Compound & Symmetry & System & Method & Remark & Resistivity at 600 K by DMFT [μΩ cm] & Seebeck coefficient at 600 K by DMFT [μV/K] \\
\hline
orthorhombic Mn3Fe intermetallic & Pmmm, no. 47 & - & r2SCAN+DMFT at 600 K with a fixed double counting, paramagnetic, with an assumed rate for phonons & - & 99 & -0.1 \\
rhombohedral chromium diboride & R-3m, no. 166 & double counting: fixed, bands: r2scan, kelvin: 600 & r2SCAN+DMFT at 600 K with a fixed double counting, paramagnetic, with an assumed rate for phonons & with mostly assumed scattering & 36 & -6.9 \\
tetragonal VCr8 intermetallic & I4/mmm, no. 139 & - & r2SCAN+DMFT at 600 K with a fixed double counting, paramagnetic, with an assumed rate for phonons & with mostly assumed scattering & 23 & 7.2 \\
Nd2Co2In & Cmmm & - & r2SCAN+DMFT at 600 K with a fixed double counting, paramagnetic, with an assumed rate for phonons & with mostly assumed scattering & 75 & -15.8 \\